{"formula": "Ag₅InSnSb", "sg": "#25", "case": "neutral antisite Sb on the In sublattice (Sb_In), 32-atom host supercell, chemical potentials taken from the elemental phases", "xc": "PET-MAD-S 1.6 (machine-learned potential)", "defect formation enthalpy ΔHf [eV]": 0.55}
{"formula": "HfZrO₄", "sg": "#88", "case": "neutral antisite Zr on the Hf sublattice (Zr_Hf), 24-atom host supercell, chemical potentials taken from the elemental phases", "xc": "SevenNet-0 (machine-learned potential)", "defect formation enthalpy ΔHf [eV]": 0.62}